Simulation summary

orthorhombic CsGeBrI2 (No. 25)
functional: optB88-vdW
mean atomic volume: 39.3 Å³ per atom

trigonal HfSiC2 (No. 156)
functional: DFT-PBEsol
minimum optical phonon frequency ω_min at the Γ point (imaginary modes negative): 22.62 cm^-1